DFT results

[BEEF-vdW on rev-vdW-DF2 geometries] unfunctionalized TiN(100), ordered monolayer of the carboxylic acid C7H6O2 (R-COOH → RCOO* + ½ H2, R = phenyl), packing density 3.74 molecules/nm², 1 per supercell (remark: this kind of calculation missed its lab check; such changes were mostly too negative): change in work function on coating = -0.06 eV
[PBE0-D3(BJ)] the gas-phase reaction MoF4 → MoF3 + F: reaction enthalpy at 298 K = 430.4 kJ/mol, reaction entropy at 298 K and 1 bar = 128 J/(mol K)
[LDA] HfO2, polar orthorhombic phase (Pca21), (001) film at +2% in-plane biaxial strain, single-domain switching, cross-plane oxygen motion through Pbcm (remark: the same calculation in r2SCAN+rVV10 missed its lab check; real films switch at far lower fields): intrinsic coercive field from the path's steepest slope (forward) = 16.9 MV/cm, intrinsic coercive field from the path's steepest slope (backward) = 16.9 MV/cm
[HSE06 on r2SCAN geometries] amorphous InGaZnO4 cooled from the melt at 270 K/ps, Zn atom (bonded to 4 O at 1.93 to 2.12 Å), quenched sample no. 7, free of defects (remark: such values missed their lab check; a learned potential made the glass): quadrupole coupling C_Q of ⁶⁷Zn = 27.0 MHz
[PBEsol on HSE06 geometries] Si-I, substitutional Ag atom (AgSi), charge -1, spin 1, about C3v symmetry, nucleus: Si with 3 Si at 2.32 Å and 1 Ag at 2.41 Å, 2.41 Å from the atom with the most spin (remark: the ground state is unsure): net spin on the atom (in its Voronoi cell) = 0.024 electrons
[PBEsol + non-self-consistent spin-orbit coupling on rescaled r2SCAN geometries] Mo (space group Im-3m), free-standing 0.62 nm diameter [100] nanowire, 6 atoms per repeat, 300 K, current along the wire (remark: not checked against measurements; very sensitive to the Fermi level): ballistic conductance = 3.60 G₀, ballistic conductance per cross-sectional area = 0.950 ×10¹⁵ S/m², ratio to the bulk's ballistic conductance per area = 0.733, ratio to the bulk's conductivity (at the same constant relaxation time) = 0.375
[r2SCAN-D4//ωB97X-D3(BJ)] the gas-phase dissociation As(SH)3 → As(SH)2 + SH (remark: not checked against measurements): bond dissociation energy at 0 K = 2.37 eV
[PBE0-D3(BJ)/SMD//B3LYP-D4] aqueous Si(OH)3-SnH3 + HF reaction (Si–Sn cleavage, SiGeSn cluster model), associative pathway, 3 additional explicit waters, etchant concentration 1 mol/L (remark: this method missed its lab check): Gibbs energy of the product complex relative to the separated reactants (25 °C) = -82.5 kJ/mol
[HSE06] alpha-Al2O3 (space group R-3c), Au substituting for Al (AuAl), q = +2: on-site force constant of Au (softest direction) = 55.4 eV/Å², on-site force constant of Au (intermediate direction) = 60.0 eV/Å², on-site force constant of Au (stiffest direction) = 60.0 eV/Å²
[transition-state theory on rev-vdW-DF2 on r2SCAN+rVV10 geometries] amorphous ZrO2, one Ne atom (remark: not checked against measurements; a learned potential made the glass; uncertain by an order of magnitude or more; a real film may be far more permeable): log10 of the permeability in mol/(m s Pa) (dilute gas, 25 °C, median over 5 cells) = -67.9, log10 of the permeability in mol/(m s Pa) (dilute gas, 200 °C, median over 5 cells) = -47.9, log10 of the permeability in mol/(m s Pa) (dilute gas, 400 °C, median over 5 cells) = -37.8
[r2SCAN on HSE06 geometries] 4H-SiC, B interstitial (B_i), polytype 4H, defect charge 0, total spin 1/2, point group close to Cs (remark: this charge is never the stable one): net spin on all the B atoms = 0.06 electrons, net spin on all the C atoms = 0.64 electrons, net spin on all the Si atoms = 0.29 electrons
[HSE06] (100)-oriented orthorhombic HfO2 on amorphous Al2O3, Al atom (bonded to 6 O at 1.79 to 2.18 Å; 0.8 Å into the amorphous Al2O3 from the interface) in a stack (remark: one small model of the interface): intrinsic-atomic-orbital (IAO) charge of Al (ground state) = 1.21 e
[r2SCAN+rVV10//rev-vdW-DF2] HN(CH3)2* on Al/Rh-terminated RhAl(110) (remark: the same calculation in rev-vdW-DF2 missed its lab check): adsorption energy (negative if bound) = -1.21 eV, formation energy (against CH4(g), NH3(g) and H2(g)) = 0.90 eV
[PBE0-D3(BJ)/SMD//B3LYP-D4] aqueous cleavage of the Si-O bond of Si(OPO(OH)2)(OSiH3)2-OSiH3 (a cluster model of SiO2) by HF with H3O⁺, associative mechanism, 3 additional explicit waters, preformed etchant complex at 1 mol/L (remark: this method missed its lab check; the change with temperature is unreliable): log10 of the Eyring rate per bond in s⁻¹ (80 °C, 1 mol/L of preassociated etchant) = 4.1
[optB88-vdW//rev-vdW-DF2] elementary step *Al(CH3)2 + *RhCl3 → *Al(CH3)2Cl + *RhCl2 on the Rh(111) surface (remark: this method puts whole depositions too far uphill): reaction energy (each species adsorbed separately) = -0.01 eV
[r2SCAN (VASP)] Al (space group Fm-3m), Ga on Al's site at the intrinsic stacking fault on (111): Bader charge of Ga (on the site nearest the fault plane) = -0.8 e, shortest Ga-Al distance (on the site nearest the fault plane) = 2.828 Å, displacement of Ga off its site (on the site nearest the fault plane) = 0.02 Å, Bader charge of Ga (far from the fault) = -0.8 e, shortest Ga-Al distance (far from the fault) = 2.831 Å, displacement of Ga off its site (far from the fault) = 0.00 Å
[transition-state theory on HSE06-D3(BJ)//r2SCAN+rVV10] amorphous WO3 with 4.1 OH per nm² (a model of tungsten's native oxide), tricarbonyl(trimethylenemethane)ruthenium adsorbed on a full inhibitor layer of butylphosphonic acid (bound by BuPO3H2 + OH* → PC4H10O3* + H2O; 1.4 per nm²), 1.46 nm² cell, gas at 10 Pa (remark: not checked against measurements; one patch of a glass that a learned potential made; with estimated vibrations): log10 of the equilibrium fractional coverage by the intact molecule, ignoring reactions (250 °C) = -6.5
[rev-vdW-DF2] reaction Al(acac)(CH3)* → Al(CH3)* + acac* on Ru(10-15), acac: acetylacetonate (remark: the saddle is mainly another motion than the bond's breaking): Al-O distance in the transition state (breaking bond) = 1.97 Å, magnitude of the transition state's imaginary frequency (rigid slab) = 71 cm-1, net Bader charge on the adsorbate in the transition state = 0.18 e, zero-point correction to the forward barrier = -0.01 eV
[a collision-limit estimate on PBE0-D3(BJ)] the gas-phase reaction SbMe2(SiH3) → SbMe2 + SiH3 (remark: not checked against measurements): log10 of an upper bound on the high-pressure rate constant in s⁻¹ (200 °C) = -8.5, log10 of an upper bound on the high-pressure rate constant in s⁻¹ (300 °C) = -3.9, log10 of an upper bound on the high-pressure rate constant in s⁻¹ (400 °C) = -0.7
[r2SCAN on r2SCAN+rVV10 geometries] non-crystalline SiO2 carrying 4.1 OH per nm² of surface, C atom (in C4H12NSi; bonded to 2 H, N and C; one of 2 alike) of the adsorbed product of the step O-H* + SiH2(NEt2)2 → O-SiH2(NEt2)* + HNEt2, coverage 0.69 × 10¹⁴ cm⁻² (remark: one small patch, and a learned potential made the glass; the surface is metastable, as it has a lower form; the product may have lower forms): Bader charge of C (ground state) = 0.36 e, Bader charge of C (with the core hole, counting its charge) = -0.76 e, adsorbate's gain of Bader electrons with the core hole (which overstates the charge transfer) = 0.08, range of the initial-state C 1s shifts over the like atoms (highest less lowest) = 0.21 eV
[ωB97M-V//ωB97X-D3(BJ)] gaseous RhCp(py)⁻, rearranged, anion of: (cyclopentadienyl)(pyridine)rhodium: ground-state spin multiplicity = 2
[PBEsol ΔSCF on r2SCAN+rVV10 geometries] TiO2(101) (anatase, clean surface), surface Ti atom (bonded to 5 O, and to Cl of the adsorbate; 0.4 Å below the adsorbate-free surface's top heavy atom) beside reacted SiMe3Cl (split into C3H9Si (on O) and Cl (on Ti)), coverage 0.86 × 10¹⁴ cm⁻² (remark: its lab check passed, but had no case like this; its calibration, in a metal, may not carry over; other products may be lower; less sure for a transition metal in a compound): core-level Ti 2p3/2 binding energy (from the vacuum level of the adsorbate-free surface, calibrated to one measured line) = 462.92 eV
[LAK] Sn4P3 (space group R-3m), cell and coordinates from the r²SCAN meta-GGA: ballistic conductance per area (across the (0001) plane) = 0.248 ×10¹⁵ S/m², ballistic conductance per area (across the (10-10) plane) = 0.375 ×10¹⁵ S/m², ballistic conductance per area (across the (11-20) plane) = 0.387 ×10¹⁵ S/m², ballistic conductance per area (across the (10-11) plane) = 0.374 ×10¹⁵ S/m²
[ωB97M-V/C-PCM//B3LYP-D4] cleavage of the Si–O bond in Si(OH)3-OH by aqueous H3PO4, associative pathway, 3 additional explicit waters, etchant concentration 1 mol/L (remark: this method missed its lab check): Gibbs energy of the product complex relative to the separated reactants (25 °C) = 6.0 kJ/mol